crystal  space group  method  E_f [eV per atom]
LaAg4Sn  F-43m  TPSS  -0.26